rev-vdW-DF2//r2SCAN+rVV10 gives the reaction Sn(OCH3)* + F* + Si(CH3)3(OCH3)(g) → Sn(OCH3)2* + SiF(CH3)3(g) at a top Sn atom (originally bonded to 6 F) on SnF4(001) (1.65 nm² cell) (remark: not checked against measurements) a reaction energy of the ligand's uptake of -0.46 eV.
r2SCAN+rVV10 predicts that a loss peak (mostly the antisymmetric deformation of CH3 bonded to Si; the higher in wavenumber of 2 such) in the infrared difference spectrum (after less before, reacting groups only, field normal to the surface, 20 cm-1 line width) of the step O-SiMe3* + ZnEt2 → O-ZnEt* + SiMe3Et (earlier: SiMe3(NMe2) binds at O-H and loses NMe2 as HNMe2) on α-cristobalite SiO2(101) with a single-silanol density of 4.9 nm⁻² (cell covering 1.6 square nanometres) (remark: not checked against measurements; the product may have lower forms) has an infrared (IR) absorption intensity lost per simulation cell, as for one line of the same height of 4.2 km/mol.
r²SCAN gives C on S's site next to C on S's site in 2H-MoS2 (space group P63/mmc) (2H polytype, at the measured lattice, charge 0, D3h symmetry, local vibrational mode: the 3rd highest of 5, shared by the defect's C and C, 2-fold degenerate) a harmonic frequency ω of 628 1/cm, an ω_harm (reduced displacement set for functional comparison) of 630 1/cm and a harmonic wavenumber for ¹²C → ¹³C isotopic substitution at both C sites of the defect of 604 1/cm.
r²SCAN predicts that a Zn atom (bonded to 3 O and 1 H; to 4 O without the defect; 1.94 Å from the defect) at an O vacancy holding one H (charge -1; as H on metal; the missing O was bonded to 1 Ga and 3 Zn; nearest metals Ga at 1.8 Å, Zn at 2.1 Å, Zn at 2.2 Å, Zn at 2.8 Å and Zn at 3.2 Å) in amorphous gallium zinc oxide with an atomic Ga:Zn ratio of 1:2 (remark: not checked against measurements; a learned potential made the glass; metals trap two of the electrons, and in HSE06 such forms are almost never as stable as charge +1; without the cell's charged background, about 0.2 eV higher per unit of positive charge; with the core hole its sign may differ) has a Zn 1s binding energy shift in the initial-state approximation, relative to the Zn mean in the pristine film of 0.72 eV and a defect-induced initial-state shift in the Zn 1s binding energy of the same atom of 0.81 eV.
r²SCAN gives Li diffusion via vacancies in platinum dialuminide (space group Fm-3m) (substitutional on the Al site, paired with V_Al) (remark: this method missed its lab check) an activation energy of diffusion at a fixed vacancy concentration of 0.98 eV.
PBEsol with a finer k-mesh on r2SCAN+rVV10 geometries gives a zero-bias MIM junction of FE ZrO2(111) (Pca2_1) with Ru(0001) on both sides (6 cation planes thick, hcp Ru strained to fit the film, abrupt single-domain model, polarization counted from cubic fluorite, polarized from bottom to top, with one O vacancy just under cation plane 3 from the bottom (by its place in the cubic fluorite), on a site that is threefold in the bulk, one per 46 Å², neutral cell) (remark: not checked against measurements; includes a change in the film far from the defect) a VFE (uncorrected, relative to O2 at 0 K) of 5.75 eV.
rev-vdW-DF2 predicts that Cp adsorbed on Al-terminated D023-ZrAl3(110) has a net charge of the adsorbed species by Bader analysis of -0.78 e, a ΔWF on adsorption, 1.47 nm² per adsorbate of -0.16 eV and an upper end of the adsorbate's harmonic vibrational spectrum of 3133 1/cm.
HSE06 on r2SCAN+rVV10 geometries gives NaCl-type AlN with 8.33% Li and 8.33% Ta substitution on the cation sublattice (relaxed lattice parameters and positions (zero stress), one Al40Li4Ta4N48 SQS, no configurational averaging) (remark: not checked against measurements) a valence-band-edge shift from the wurtzite phase, referenced to the anions of -0.31 eV and a conduction-band offset relative to the wurtzite phase, aligned at the anions of 0.18 eV.